DFT results

Q: What does rev-vdW-DF2 give for 5-ML WS2 with AbA/CaC/AcA/CbC/BcB interlayer registry (sites lettered from the bottom, anions in capitals) (remark: not checked against measurements; this method probably binds layers somewhat too strongly)?
A: The interlayer binding energy E_b per interface is 22.71 meV/Å².